DFT results

Q: What does HSE06 hybrid DFT give for Tc substituting for Hf in monoclinic HfO2 (space group P2_1/c, No. 14) (+2 charge state, S = 1/2, symmetry close to C1)?
A: The net spin on all the Hf atoms is 0.01 electrons, the net spin on all the O atoms is 0.17 electrons and the net spin on all the Tc atoms is 0.82 electrons.

Q: What does DD-PBE0 on HSE06 geometries give for W on Hf's site in HfZrO4 (space group Pc) (polar orthorhombic phase, Hf and Zr in alternate (001) planes, charge -2, spin 1, about C1 symmetry) (remark: this charge is never the stable one)?
A: The net spin on all the Hf atoms is 0.04 electrons, the net spin on all the O atoms is 0.41 electrons, the net spin on all the W atoms is 1.58 electrons and the net spin on all the Zr atoms is -0.04 electrons.